r2SCAN run on InAl3AsSb3 in R3m finished: average electron effective mass = 0.16 m₀
r²SCAN+D3(BJ) run on monoclinic Cu4Na2K2Te3Se in Cm finished: average electron effective mass = 0.14 m₀
PBEsol run on rhombohedral strontium zinc oxide in R-3m finished: average electron effective mass = 0.52 m₀
PBEsol run on tetragonal AlGaAg2Se4 in I-42m (remark: doubtful: the gap is so narrow that the bands may be inverted) finished: average electron effective mass = 0.05 m₀
TASK run on triclinic Al2ZnSeTe3 in P1 finished: average electron effective mass = 0.25 m₀
GAM run on monoclinic Ca4P2ClBr in P2/m (remark: doubtful) finished: average electron effective mass = 0.56 m₀
vdW-DF2 run on orthorhombic titanium orthosilicate in Cmmm finished: average electron effective mass = 0.92 m₀
r2SCAN run on rhombohedral FeKO3 in R3 finished: average electron effective mass = 5.69 m₀
PBEsol run on AlVO4 in Cmcm (remark: doubtful) finished: average electron effective mass = 2.26 m₀
AK13 run on monoclinic Ag2Ba2O3 in C2/m finished: average electron effective mass = 0.87 m₀
PBEsol run on tetragonal GaInLi2Se4 in I-4 finished: average electron effective mass = 0.22 m₀
r2SCAN run on triclinic BaB2ZrS3O3 in P1 finished: average electron effective mass = 2.29 m₀